Simulation summary

BeAl2S4 (I-4), (100) facet; r2SCAN meta-GGA; surface energy: 0.7 J/m^2
AgZn2InSe4 (Pmn2_1), gap: HSE06, wavelength: 1550, thickness: 500; r2SCAN+rVV10 with independent particles and HSE06's gap, at 1550 nm; real part of the refractive index at 1550 nm (provided the direct gap exceeds the photon energy): 2.61; birefringence at 1550 nm (if below the direct band gap): 0.034
Zn2GaO2N (Cmc2_1), (010) facet; r2SCAN meta-GGA; surface energy: 1.3 J/m^2
Ti2InN (P63/mmc), spin-orbit: if heavy; r2SCAN meta-GGA; r2SCAN logarithmically averaged phonon energy ħω_log, with the spin-orbit coupling correction if any: 27.7 meV; r2SCAN London penetration depth λ_L in the clean limit, including any SOC correction: 70 nm; clean-limit coherence length (r2SCAN, with any SOC correction): 310 nm; relative spread of the superconducting gap over the Fermi surface (r2SCAN, with any SOC correction): 118 %; product λ⟨ω²⟩ of EPC constant and mean square phonon frequency in r2SCAN, with any SOC correction: 542 meV²
monoclinic SrAl2O4, temperature: 600; r2SCAN meta-GGA; lattice thermal conductivity along [001] at 600 K obtained by solving the BTE with r2SCAN force constants: 1.92 W/m-K
Pd2Au7 (P-31m); r2SCAN meta-GGA; ρ: 17.37 g/cm³; decomposition energy ΔE_d (compound minus competing phases): 21 meV per atom; cohesive energy (E_coh): 3.64 eV per atom; N(E_F): 0.31 per eV per atom
Cu2ZnGeTeS3 (Cm); r2SCAN meta-GGA; K_0: 73 GPa
Y3NiSn3 (C2/m); r2SCAN meta-GGA; calculated band gap: 0.0 eV
ErMnSi (Pnma); r2SCAN meta-GGA; volume: 19 Å^3/atom
CuNbO3 (C2/m), gap: HSE06, wavelength: 589, thickness: 500; r2SCAN with independent particles and HSE06's gap, at long wavelengths; n(0) (IPA): 2.262; long-wavelength birefringence in the independent-particle approximation: 0.205
Sr3Ni4In4 (I-43m); DFT (PBEsol); elastic shear modulus: 29 GPa; Young's modulus: 76 GPa
NaLiTe (Pnma), wavelength: 230, thickness: 2000, diameter: 80, bias: 5, gap: HSE06, bands: semilocal; AMSET (on r2SCAN's bands); electron mobility in the photodiode: 27.0 cm²/Vs; hole mobility in the photodiode: 13.9 cm²/Vs
zinc-blende ZnTe; r2SCAN+rVV10; κ_lat along the a axis at room temperature from the phonon Boltzmann equation in r2SCAN: 20.58 W/m-K; lattice thermal conductivity along the b axis at room temperature (BTE, r2SCAN): 20.58 W/m-K; lattice thermal conductivity along [001] at room temperature obtained by solving the BTE with r2SCAN force constants: 20.58 W/m-K; κ-weighted median phonon MFP (r2SCAN, BTE, 300 K): 446.8 nm; average lattice thermal conductivity κ_L at room temperature without isotope scattering (Boltzmann transport equation, r2SCAN): 21.53 W/m-K; four-phonon contribution to the total scattering rate of heat-carrying phonons at room temperature (BTE, r2SCAN): 26.5 %; vs experimental value: thermal conductivity = 0.18 W/(cm K) (cubic, 300 K), thermal conductivity = 0.18 W/(cm K) (300 K, lattice part)
padmaite (BiPdSe); DFT (PBEsol); ρ: 9.89 g/cm³; decomposition energy ΔE_d (compound minus competing phases): -26 meV per atom; N(E_F): 0.41 per eV per atom; vs experimental value: density = 9.86 g/cm³ (padmaite)
InGeTe3 (P-31m); r2SCAN+rVV10, averaged at 300 K; avg. m_h*: 0.50 m₀
Mn2Co (Cmcm); r2SCAN meta-GGA; ρ: 7.47 g/cm³; decomposition energy ΔE_d (compound minus competing phases): 140 meV per atom; cohesive energy (E_coh): 3.81 eV per atom; N(E_F): 0.42 per eV per atom
In3GaO6 (Ia-3), spin polarisation off; r2SCAN meta-GGA; ρ: 6.91 g/cm³; cohesive energy (E_coh): 4.58 eV per atom
BiMnAlO5 (Pbam); r2SCAN+U; formation energy per atom: -2.2 eV per atom
Ag8SiS6 (Pna2_1); an optimally tuned hybrid (PBE-based, with a spin-orbit correction); calculated difference between the minimum direct gap and the fundamental gap with the optimally tuned hybrid functional: 0.00 eV
Ca3SbN (P6_3/mmc); r2SCAN+rVV10; formation energy per atom: -1.3 eV per atom
Lu2O2S (P-3m1); r2SCAN meta-GGA; volume: 15 Å^3/atom
Li4Ge3SiO10 (P1); r2SCAN meta-GGA; total magnetic moment per atom: 0.0 μB/atom
BaCuSiTe3 (Pc), (011) facet; r2SCAN meta-GGA; surface energy: 0.2 J/m^2
Bi4MgO9 (P2/c), (010) surface; r2SCAN meta-GGA; surface energy: 0.5 J/m^2
BaSc2(SO3)4 (P-1); r2SCANh; calculated smallest valence-to-conduction band separation at the same k-point: 5.01 eV; ρ: 3.22 g/cm³; decomposition energy ΔE_d (compound minus competing phases): 108 meV per atom
Na2HgSnSe4 (I-4); HSE06 hybrid DFT; calculated smallest valence-to-conduction band separation at the same k-point: 1.93 eV
Lu2(CN2)3 (R-3c); Boltzmann equation in r2SCAN; Wigner coherence term as a fraction of the total lattice thermal conductivity at room temperature (r2SCAN, Boltzmann transport): 9.05 %; r2SCAN Boltzmann-transport lattice thermal conductivity anisotropy (highest/lowest direction) at room temperature: 1.66; lattice thermal conductivity along the least conductive direction at room temperature (BTE, r2SCAN): 2.81 W/m-K; mean phonon Γ/ω at room temperature (r2SCAN BTE): 2.72 %; r²SCAN-calculated mean κ_ph at room temperature: 3.42 W/m-K
ZrAuIn (F-43m); r2SCAN+rVV10; volume: 22 Å^3/atom
HoFeO3 (Pnma); Boltzmann equation in r2SCAN+U (remark: without scattering by spins); κ_lat anisotropy (most conductive over least conductive direction) at room temperature calculated with r2SCAN+U: 1.14; lattice thermal conductivity κ_l along the lowest-conductivity direction, calculated with r²SCAN+U at room temperature: 5.00 W/m-K; average lattice thermal conductivity at room temperature from the Boltzmann transport equation with r2SCAN+U: 5.40 W/m-K
Pd2SeS (P42); r2SCAN+rVV10; formation energy per atom: -0.4 eV per atom
CuIn3Sb2Te2 (P-4m2); r2SCAN meta-GGA; ρ: 5.74 g/cm³; decomposition energy ΔE_d (compound minus competing phases): 11 meV per atom; cohesive energy (E_coh): 2.88 eV per atom
D019 Ti3Ga (P63/mmc); DFT (PBEsol); K_0: 127 GPa